## amorphous SiO2 with 4.1 OH per nm², reaction O-H* + Ru(PhEt)(Et-chd) → O-Ru(PhEt)(Et-chd·H)* (Ru(PhEt)(Et-chd) = (1-ethyl-1,4-cyclohexadiene)(ethylbenzene)ruthenium) at a full inhibitor layer of trimethoxy(propyl)silane (bound by Si(nPr)(OMe)3 + H* → SiC5H13O2* + CH4O; 2.8 per nm²), less one molecule per cell,, 1.45 nm² cell, gas at 10 Pa
transition-state theory on r²SCAN+rVV10 results
remark: not checked against measurements; from a constrained structure, not a true saddle; one patch of a glass that a learned potential made; the slab has a lower form; with estimated vibrations
activation energy of the reaction from the adsorbed state, from the local Arrhenius slope at 250 °C: 2.34 eV
log10 of the pre-exponential factor for the reaction from the adsorbed state in s⁻¹ at 250 °C: 13.0
log10 k_fwd (k_fwd in s⁻¹, adsorbed reactant) at 250 °C: -9.6
base-10 logarithm of the reverse rate coefficient in s⁻¹ at 250 °C: 1.7
log10 of the forward rate per site in s⁻¹ at 250 °C, ignoring the reverse reaction: -15.7

## non-crystalline Al2O3 with 7.2 surface OH groups per square nanometer, reaction O-H* + MoO2Cl2 → O-MoO2Cl* + HCl at a full inhibitor layer of chlorotrimethylsilane (bound by SiMe3Cl + H* → SiC3H9* + HCl; 2.7 per nm²), A = 1.11 nm², P = 10 Pa
transition-state theory on optB88-vdW//r²SCAN+rVV10 results
remark: not checked against measurements; one patch of a glass that a learned potential made; the slab has a lower form; with estimated vibrations
activation energy of the reaction from the adsorbed state, from the local Arrhenius slope at 400 °C: 0.85 eV
log10 k_fwd (k_fwd in s⁻¹, adsorbed reactant) at 400 °C: 6.8
base-10 logarithm of the reverse rate coefficient in s⁻¹ at 400 °C: 8.6
log10 of the reactive sticking coefficient at 400 °C: -6.3

## amorphous Si3N4 film surface with NH2 and NH site densities of 4.3 and 4.3 nm⁻², respectively, reaction N-H* + HfCp(NMe2)3 → N-Hf(C5H5)(NMe2)2* + HNMe2 (HfCp(NMe2)3 = (cyclopentadienyl)tris(dimethylamido)hafnium) at a full inhibitor layer of hexafluoroacetylacetone (enol) (bound by Hhfac + NH2* → C5HO2F6* + NH3; 1.7 per nm²), less one molecule per cell,, A = 1.16 nm², P = 10 Pa
transition-state theory on rev-vdW-DF2//r²SCAN+rVV10 results
remark: not checked against measurements; its edge-sharing tetrahedra may be unusually reactive; one patch of a glass that a learned potential made; the slab has a lower form; with estimated vibrations
activation energy of the reaction from the adsorbed state, from the local Arrhenius slope at 250 °C: 0.63 eV
log10 k_fwd (k_fwd in s⁻¹, adsorbed reactant) at 250 °C: 5.1
base-10 logarithm of the reverse rate coefficient in s⁻¹ at 250 °C: 10.0
log10 of the reactive sticking coefficient at 250 °C: -5.8

## bare Ru(0001), reaction Ru(chd)(CO)3 → C9H7O3Ru* + H* (by C-H scission; Ru(chd)(CO)3 = tricarbonyl(1,3-cyclohexadiene)ruthenium) at a full inhibitor layer of acetylacetone (enol) (bound by Hacac → C5H7O2* + ½ H2; 2.5 per nm²), less one molecule per cell,, 1.57 nm² cell, gas at 10 Pa
transition-state theory on r²SCAN+rVV10 results
remark: not checked against measurements; with estimated vibrations
activation energy of the reaction from the adsorbed state, from the local Arrhenius slope at 250 °C: 1.33 eV
log10 of the pre-exponential factor for the reaction from the adsorbed state in s⁻¹ at 250 °C: 13.1
log10 k_fwd (k_fwd in s⁻¹, adsorbed reactant) at 250 °C: 0.3
base-10 logarithm of the reverse rate coefficient in s⁻¹ at 250 °C: 4.6
log10 of the reactive sticking coefficient at 250 °C: 0.0

## non-crystalline HfO2 with 6.7 surface OH groups per square nanometer, reaction [C2H5O]* + HfI4 → I* + [C2H5O]HfI3 at a full inhibitor layer of ethanol (bound by EtOH + OH* → C2H5O* + H2O; 5.9 per nm²), less one molecule per cell,, A = 1.19 nm², P = 10 Pa
transition-state theory on r²SCAN+rVV10 results
remark: not checked against measurements; a lower path may exist; from a constrained structure, not a true saddle; one patch of a glass that a learned potential made; the top may be a constrained point on the way into the layer; with estimated vibrations
activation energy of the reaction from the adsorbed state, from the local Arrhenius slope at 250 °C: 0.67 eV
log10 of the pre-exponential factor for the reaction from the adsorbed state in s⁻¹ at 250 °C: 12.0
log10 k_fwd (k_fwd in s⁻¹, adsorbed reactant) at 250 °C: 5.5
log10 of the reactive sticking coefficient at 250 °C: -6.0

## clean W(110), reaction Mo(cht)(CO)3 → Mo(cht)(CO)2* + CO* (Mo(cht)(CO)3 = tricarbonyl(cycloheptatriene)molybdenum) at a full inhibitor layer of trimethoxy(propyl)silane (bound by Si(nPr)(OMe)3 → SiC5H13O2* + CH2O* + ½ H2; 2.0 per nm²), A = 1.48 nm², P = 10 Pa
transition-state theory on r²SCAN+rVV10 results
remark: not checked against measurements; from a constrained structure, not a true saddle; the inhibitors move aside, over an unknown barrier; with estimated vibrations
activation energy of the reaction from the adsorbed state, from the local Arrhenius slope at 250 °C: 0.89 eV
log10 of the pre-exponential factor for the reaction from the adsorbed state in s⁻¹ at 250 °C: 9.7
log10 k_fwd (k_fwd in s⁻¹, adsorbed reactant) at 250 °C: 1.1
base-10 logarithm of the reverse rate coefficient in s⁻¹ at 250 °C: 1.1
log10 of the forward rate per site in s⁻¹ at 250 °C, ignoring the reverse reaction: -5.3

## bare TiN(100), reaction Ru(dmbd)(CO)3 → Ru(dmbd)(CO)2* + CO* (Ru(dmbd)(CO)3 = tricarbonyl(2,3-dimethylbutadiene)ruthenium) at a full inhibitor layer of butylphosphonic acid (bound by BuPO3H2 → PC4H10O3* + ½ H2; 5.6 per nm²), less one molecule per cell,, 1.78 nm² cell, gas at 10 Pa
transition-state theory on rev-vdW-DF2//r²SCAN+rVV10 results
remark: not checked against measurements; from a constrained structure, not a true saddle; its electronic state is in doubt; with estimated vibrations
activation energy of the reaction from the adsorbed state, from the local Arrhenius slope at 250 °C: 4.82 eV
log10 k_fwd (k_fwd in s⁻¹, adsorbed reactant) at 250 °C: -34.6